Simulation summary

Cu3 Na2 P2 Rb1 [R-3m] was studied in PBEsol+D3, where its hole mass (harmonic mean over directions) equals 0.186 m_e.

As7 Bi1 O12 [P1] was studied in r2SCAN+D3(BJ) (remark: doubtful), where its hole mass (harmonic mean over directions) equals 2.789 m_e.

Within r2SCAN+rVV10, Sn2Sb2Te5 [P-3m1] is found to have a hole mass (harmonic mean over directions) of 0.105 m_e.

Within LDA, C8H6Te2 [P21/c] (remark: doubtful) is found to have a hole mass (harmonic mean over directions) of 1.405 m_e.

Within MGGAC, Cs2CaZn2S4 [C2/m] (+2% uniaxial strain along [010]) is found to have a hole mass (harmonic mean over directions) of 1.164 m_e.

Within MS2, Hf2 O6 Pb1 Sr1 [P4/mmm] (remark: doubtful) is found to have a hole mass (harmonic mean over directions) of 1.501 m_e.

wurtzite zinc selenide (+1.5% uniaxial strain along [11-20]) was studied in GLLB-SC, where its hole mass (harmonic mean over directions) equals 0.367 m_e. Experimentally, unstrained ZnSe (F-43m) has a hole mass of 0.6 m_e (density-of-states).

SrCaZr2O6 [I-42m] was studied in PBEsol, where its hole mass (harmonic mean over directions) equals 0.957 m_e.

Al1 Ga2 In4 P7 [R3m] (+0.5% uniaxial strain along [1-100]) was studied in PBEsol, where its hole mass (harmonic mean over directions) equals 0.184 m_e, its energy relative to the unstrained cell equals 0.169 meV/atom and its uniaxial stress, positive in tension equals 0.501 GPa.

Within LDA, C6H6S6 [P21/c] (+1.6% uniaxial strain along [010]) is found to have a hole mass (harmonic mean over directions) of 3.963 m_e.

Within r2SCAN+D4, Al1 Ga1 In2 Se6 [R3m] is found to have a hole mass (harmonic mean over directions) of 0.735 m_e.

Ge5 S2 Se1 Te2 [I4mm] was studied in mTASK, where its hole mass (harmonic mean over directions) equals 0.192 m_e and its median energy of the optical transitions equals 2.060 eV.

Br1 Cl14 Sb3 [I4/m] (on the lattice of P3Cl14Br) was studied in HSE06 (remark: doubtful), where its hole mass (harmonic mean over directions) equals 1.604 m_e.

Be2 Mg1 S5 Zn2 [R3m] was studied in r²SCAN, where its hole mass (harmonic mean over directions) equals 0.565 m_e.

Ba1 I4 V1 [P2/m] was studied in r2SCAN+D3(BJ) (remark: doubtful), where its hole mass (harmonic mean over directions) equals 2.699 m_e.

Ca1 Ge2 Mg1 P4 [I-4] (on the lattice of CaMgSi2P4) was studied in PBEsol, where its hole mass (harmonic mean over directions) equals 0.469 m_e.

cubic sodium tantalate was studied in BLYP (remark: doubtful), where its hole mass (harmonic mean over directions) equals 1.621 m_e.

Within mTASK, Ca6 N6 O1 W2 [R-3] (at 9 GPa) is found to have a hole mass (harmonic mean over directions) of 0.997 m_e and a median energy of the optical transitions of 6.999 eV.

Within PBEsol, Cs2 Cu1 K1 P2 Rb2 [R-3m] is found to have a hole mass (harmonic mean over directions) of 1.296 m_e.

Ca1 Lu2 O4 [Fd-3m] was studied in PBEsol (remark: doubtful), where its hole mass (harmonic mean over directions) equals 1.682 m_e.

ScOI [Pmmn] was studied in GLLB-SC, where its hole mass (harmonic mean over directions) equals 0.903 m_e.

Within LDA, Al1 As1 B5 N5 [P-6m2] is found to have a hole mass (harmonic mean over directions) of 0.107 m_e.

Within HSE06, Ba2 Br1 Ga1 O3 [P4/nmm] (at 9 GPa) (remark: doubtful) is found to have a hole mass (harmonic mean over directions) of 1.226 m_e.

Within LDA, carbon diselenide [Pa-3] (at 1 GPa) is found to have a hole mass (harmonic mean over directions) of 0.737 m_e.

Within r2SCAN+rVV10, Ga1 In1 S3 [Cmc21] (+2.4% biaxial strain in the (010) plane, other dimensions held) is found to have a hole mass (harmonic mean over directions) of 0.861 m_e.

K2NiPbO4 [P2/m] was studied in HSE06, where its hole mass (harmonic mean over directions) equals 1.436 m_e and its largest spin moment on one atom equals 1.752 μB.

BiSbOS2 [Cmc21] was studied in WC, where its hole mass (harmonic mean over directions) equals 0.533 m_e.

ilmenite nickel titanate [R-3] (at 12 GPa) was studied in PBEsol, where its hole mass (harmonic mean over directions) equals 1.539 m_e and its largest spin moment on one atom equals 1.457 μB. In the lab, NiTiO3 (R-3) at ambient pressure shows an ordered moment of 2.3 μB (for Ni, neutron diffraction).

Within r²SCAN, Ca1 Mg5 Se6 [C2/m] (+1.6% biaxial strain in the (100) plane) is found to have a hole mass (harmonic mean over directions) of 0.423 m_e, an energy relative to the unstrained cell of 4.405 meV/atom and a mean in-plane stress, positive in tension of 2.054 GPa.

Within AK13, Hf2FePtSb2 [I-42d] (+1.2% biaxial strain in the (001) plane) (remark: doubtful) is found to have a hole mass (harmonic mean over directions) of 0.399 m_e.

Within PBEsol, Rh4 S3 Sb4 Se1 [R3] (+3% biaxial strain in the (0001) plane) is found to have a hole mass (harmonic mean over directions) of 0.380 m_e, an energy relative to the unstrained cell of 23.42 meV/atom and a mean in-plane stress, positive in tension of 6.561 GPa.

In1 N2 Sc1 [P3m1] (-3.6% uniaxial strain along [0001]) was studied in WC, where its hole mass (harmonic mean over directions) equals 0.457 m_e.